GGA-PBEsol run on BeO (P63/m), neutral O vacancy, 36-atom cell, Be-rich finished: formation energy = 1.76 eV
HSE06 hybrid DFT run on Co4La2SrBaO10 (No. 139) (remark: doubtful: the run may have ended in a false, metastable or unconverged electronic or spin state) finished: DOS within ~0.4 eV of EF = 0.100 states/eV per atom, spin polarization near EF = 68.58 %, largest single-site spin moment (m_max) = 2.328 μ_B
PET-OMat-S (machine-learned potential) run on W4Mo2TaNb2 (No. 12) finished: G_VRH = 89.09 GPa, VRH Young's modulus = 238.5 GPa, maximum zone-centre phonon frequency ω_max of the modelled cell = 247.0 cm^-1, energy relative to the composition-weighted average of Nb2TaW6 and Nb2TaMo6 in their C2/m forms = -1.977 meV/atom, ν_VRH = 0.338, polycrystalline longitudinal sound velocity = 5.048 km/s
HSE06 hybrid DFT run on NiCoTaSi3 (11-20) surface (No. 160), 9.6 Å film (remark: doubtful: it includes the strain energy of another functional's geometry) finished: E_surf = 2.15 J/m²